Formula & Space group & System & Theory & Remark & Result \\
\hline
Sc3LaAl8 & No. 156 & - & r2SCAN-L & - & DOS near EF (about ±0.4 eV) 0.598 states/eV per atom \\
BaSr5Mg2Ag4 & No. 139 & - & PBEsol+SOC & - & DOS near EF (about ±0.4 eV) 0.777 states/eV per atom \\
ScPt2Ni & Cmmm & - & HSE06 & - & DOS near EF (about ±0.4 eV) 0.197 states/eV per atom; spin polarization near the Fermi level -36.13 %; largest on-site spin moment 0.877 Bohr magnetons \\
Ti3As4 & No. 62 & - & PBEsol & - & DOS near EF (about ±0.4 eV) 0.548 states/eV per atom \\
Ge13C & No. 119 & -2% (001) biaxial strain & HSE06 & - & DOS near EF (about ±0.4 eV) 0.040 states/eV per atom; strain energy per atom 8.556 meV per atom; mean in-plane stress σ∥ (positive = tensile) -3.329 GPa \\
In4NSb2As & No. 25 & - & HSE06 & doubtful: the k-mesh, or the interpolation on it, may be too coarse & DOS near EF (about ±0.4 eV) 0.087 states/eV per atom \\
NiPt2Au9 & No. 12 & +3% (001) biaxial strain & PBEsol & - & DOS near EF (about ±0.4 eV) 0.576 states/eV per atom; strain energy per atom 16.72 meV per atom; mean in-plane stress σ∥ (positive = tensile) 5.129 GPa \\
HfTa2Nb3C6 & No. 99 & - & SCAN & - & DOS near EF (about ±0.4 eV) 0.325 states/eV per atom \\
CaCdCu4O6 & Pmm2 & +1.5% biaxial strain in the (100) plane & r2SCAN+SOC & - & DOS near EF (about ±0.4 eV) 0.287 states/eV per atom; strain energy per atom 1.838 meV per atom; mean in-plane stress σ∥ (positive = tensile) 1.638 GPa \\
Ag3Au2Sn & C2 & - & r2SCAN+SOC & - & DOS near EF (about ±0.4 eV) 0.258 states/eV per atom; formation energy referenced to the R32 phases of Au5Sn and Ag5Sn -40.03 meV per atom \\
La2W4Pb2SiGeC2 & No. 107 & - & r2SCAN & - & DOS near EF (about ±0.4 eV) 0.454 states/eV per atom; highest zone-center phonon frequency of the computed cell 695.3 1/cm; formation energy referenced to the I4mm phases of La2W4SiGe3C2 and La2W4Pb3SiC2 -35.54 meV per atom \\
Mg2Al5In & No. 21 & - & HSE06 & - & DOS near EF (about ±0.4 eV) 0.335 states/eV per atom; highest zone-center phonon frequency of the computed cell 285.0 1/cm; formation energy referenced to the I4/mmm phases of MgIn3 and MgAl3 37.62 meV per atom \\